DFT results

Calculations on the Cl–vacancy complex in Cu in Fm-3m (Cl in 12-fold Cu coordination) with r2SCAN yield a lowest of the three local vibrational mode energies of Cl (host atoms fixed) of 12 meV, an intermediate ħω of the three localized Cl modes in a rigid host lattice of 12 meV and a vibrational quantum hν of Cl in a rigid host (stiffest of three modes) of 12 meV.